Computed values

## Ca3Cu2O4Br2 (space group I4/mmm)
r2SCAN+rVV10 results
V/N: 15.7 Å³/atom